Computed values

At the DFT-r2SCAN level, the (001) surface of NaMgAs (P4/nmm) (ending in Na over As, from the bulk band edges) shows an ionization energy of 3.06 eV.